ScCeSi [No. 139] / PBEsol+SOC / net magnetic moment μ 0.3 μB per atom
ordered Ga₂.₅Al₀.₅N₂As [No. 8] / PET-OMat-S (machine-learned potential) / bulk modulus B_0 110 GPa
Be2Cd3Se4Te [Imm2] / r²SCAN / mean atomic volume 25 Å³ per atom
stannite ZnAg₂SiSe₄, (001)-plane biaxial strain: -0.5% / SevenNet-l3i5 (machine-learned potential) / mean atomic volume 25 Å³ per atom